Calculated properties

[r2SCAN+rVV10] α-cristobalite SiO2(101) with 2.4 OSiMe3 and 2.4 OH per nm², surface Si atom (bonded to O and 2 C, and to O of the adsorbate; 1.3 Å below the adsorbate-free surface's top heavy atom) beside reacted H2O2 (split into CH4O (with CH3 from the slab, with no bond to the surface) and OH (on Si)), coverage 0.61 per nm² (remark: one of several forms of this termination; other products may be lower): bond length Si-O = 1.67 Å, shortest bond length Si-C = 1.85 Å, longest bond length Si-C = 1.86 Å, bond length Si-O (to the adsorbate) = 1.62 Å
[r2SCAN+rVV10] OH- and NH-covered beta-phase Si3N4(0001) (6.0 and 6.0 per nm², respectively), surface Si atom (bonded to O and 3 N; 1.3 Å below the surface's top heavy atom; one of 9 alike) (remark: the surface is metastable, as it has a lower form): bond length Si-O = 1.63 Å, shortest bond length Si-N = 1.72 Å, longest bond length Si-N = 1.74 Å